Calculated properties

With r2SCAN+rVV10, we obtain for a single Mg adatom on the Au(100) surface a closest Au separation at the diffusion saddle point (lowest-barrier hop) of 2.52 Å, a height above the topmost atom of the clean surface at the saddle point of the lowest-barrier hop of 1.95 Å, a Bader charge at the transition state for the most favourable hop of 1.22 e and an abs(μ$_{spin}$) on the adatom (Hirshfeld, easiest-hop saddle) of 0.00 μ_B.